Computed values

AlCeCaGeO6 (R3, no. 146) was studied in r2SCAN+U, where its formation energy equals -3.13 eV/atom.

rock-salt titanium monocarbide was studied in r2SCAN meta-GGA, where its formation energy equals -0.98 eV/atom. Experimentally, it has a formation enthalpy of -183.5 kJ/mol (298 K).

Within r2SCAN meta-GGA, SrCuSi (P213) is found to have a formation energy of -0.37 eV/atom.

gadolinium tungstate (Gd2W3O12) (Pbcn, no. 60) was studied in r2SCAN meta-GGA, where its formation energy equals -2.81 eV/atom. In the lab, Gd2W3O12 (C2/c) shows a formation enthalpy of -4607 kJ/mol (298 K).

Within r2SCAN+rVV10, ZnBa2O3 (Immm, no. 71) is found to have a formation energy of -2.40 eV/atom.

SnSc2HgS6 (I41/amd, no. 141) was studied in r2SCAN+rVV10, where its formation energy equals -1.27 eV/atom.

CuBa4Li3As4 (P63/mmc, no. 194) was studied in r2SCAN meta-GGA, where its formation energy equals -1.10 eV/atom.

ordered K0.5Na0.5AlTeS (C2/c, no. 15) was studied in r2SCAN+rVV10, where its formation energy equals -1.15 eV/atom.

tellurium trioxide (TeO3) (R-3c, no. 167) was studied in r2SCAN+rVV10, where its formation energy equals -1.01 eV/atom. Experimentally, it has a formation enthalpy of -0.911 eV/atom.

CsLuHf2O6 (P-31m) was studied in r2SCAN meta-GGA, where its formation energy equals -3.41 eV/atom.

V5CrF24 (P-1, no. 2) was studied in r2SCAN+rVV10, where its formation energy equals -3.06 eV/atom.

Within r2SCAN meta-GGA, RuSrH8 (I-4m2, no. 119) is found to have a formation energy of -0.30 eV/atom.